Calculated properties

Crystal, System, Theory, Remark, 0 K thermochemical threshold energy [eV]
gas-phase CO⁺ formation via e⁻ + RuBr2(CO)2 → RuBr2(CO) + CO⁺ + 2e⁻, -, CCSD(T)//ωB97X-D3(BJ), not checked against measurements, 15.69
gas-phase electron-impact dissociative ionization e + CH2FI → CHFI⁺ + H + 2e, -, ωB97M-V//ωB97X-D3(BJ), -, 12.27
gas-phase dissociative electron attachment e⁻ + GaHMe2 → GaMe2⁻ + H, -, CCSD(T)//ωB97X-D3(BJ), not checked against measurements, 2.41
the gas-phase dissociative ionization e⁻ + SbH2Br → SbHBr + H⁺ + 2 e⁻, -, r2SCAN-D4//ωB97X-D3(BJ), not checked against measurements, 16.21
dissociative electron attachment to gas-phase VOBr yielding VBr⁻ + O, -, r2SCAN-D4//ωB97X-D3(BJ), not checked against measurements; a ground state's spin is unsure, 5.55
gas-phase dissociative electron attachment e⁻ + ZrCl2(NMe2)2 → ZrCl(NMe2)2⁻ + Cl, -, PBE0-D3(BJ)//ωB97X-D3(BJ), not checked against measurements, 4.87
gas-phase dissociative ionization e⁻ + In(dmae) → In⁺ + dmae + 2 e⁻, dmae: 2-dimethylaminoethoxo, PBE0-D3(BJ)//ωB97X-D3(BJ), not checked against measurements, 9.41
gas-phase electron-impact dissociative ionization e + TaH2F → TaHF⁺ + H + 2e, -, PBE0-D3(BJ)//ωB97X-D3(BJ), not checked against measurements, 10.80
gas-phase reaction e + SiO(OH)2 → Si(OH)2 + O⁺ + 2e, -, PBE0-D3(BJ)//ωB97X-D3(BJ), not checked against measurements, 19.44
EI fragmentation of gaseous Mg(SH) to Mg⁺ (Mg(SH) + e⁻ → Mg⁺ + SH + 2e⁻), -, B2GP-PLYP-D3(BJ)//ωB97X-D3(BJ), not checked against measurements, 9.55
gas-phase electron-impact dissociative ionization e + NiCl2(C2H4) → NiCl(C2H4)⁺ + Cl + 2e, -, r2SCAN-D4//ωB97X-D3(BJ), not checked against measurements, 11.38
dissociative electron attachment to gas-phase SF4Cl yielding SF3Cl⁻ + F, -, B2GP-PLYP-D3(BJ)//ωB97X-D3(BJ), not checked against measurements, -0.57
gas-phase dissociative electron attachment e⁻ + PCl2(NHMe) → PCl(NHMe)⁻ + Cl, -, r2SCAN-D4//ωB97X-D3(BJ), not checked against measurements, 2.38
dissociative electron attachment to gas-phase SF3Cl yielding SF2Cl⁻ + F, -, ωB97M-V//ωB97X-D3(BJ), not checked against measurements, 0.30
the gas-phase dissociative ionization e⁻ + TiFCl3 → TiFCl2⁺ + Cl + 2 e⁻, -, B2GP-PLYP-D3(BJ)//ωB97X-D3(BJ), not checked against measurements, 12.97
the gas-phase dissociative electron attachment e⁻ + GeO → Ge⁻ + O, -, r2SCAN-D4//ωB97X-D3(BJ), not checked against measurements, 5.32
F⁻ production by DEA to gas-phase MnF2 with MnF as the neutral fragment, -, ωB97M-V//ωB97X-D3(BJ), not checked against measurements, 2.25
gas-phase dissociative electron attachment e⁻ + BMe(OEt) → BMe + OEt⁻, -, r2SCAN-D4//ωB97X-D3(BJ), not checked against measurements, 3.35
gas-phase ion-pair formation e⁻ + Si(tBu)Cl3 → Si(tBu)Cl2⁺ + Cl⁻ + e⁻, -, PBE0-D3(BJ)//ωB97X-D3(BJ), not checked against measurements, 8.22
gas-phase dissociative electron attachment e⁻ + Si(vinyl)Cl3 → SiCl3⁻ + C2H3, -, PBE0-D3(BJ)//ωB97X-D3(BJ), not checked against measurements, 1.34
electron-induced dipolar dissociation of gaseous PH2Br into Br⁻ and PH2⁺, -, CCSD(T)//ωB97X-D3(BJ), not checked against measurements, 9.18
gas-phase dissociative electron attachment e⁻ + APTES → CH3CH2OSi(OCH2CH3)CH2CH2CH2NH2⁻ + OEt, parent molecule: (3-aminopropyl)triethoxysilane, B2GP-PLYP-D3(BJ)//ωB97X-D3(BJ), not checked against measurements; a structure keeps a stray imaginary mode, 3.98
EI fragmentation pathway WO + e⁻ → W⁺ + O + 2e⁻ (gas phase), -, PBE0-D3(BJ)//ωB97X-D3(BJ), "not checked against measurements; includes a large, rough spin-orbit shift; a ground state's spin is unsure", 14.62
gas-phase dissociative electron attachment e⁻ + Hdmamp → (CH3)2NCHC(CH3)2OH⁻ + H, parent molecule: 1-dimethylamino-2-methyl-2-propanol, r2SCAN-D4//ωB97X-D3(BJ), not checked against measurements, 3.60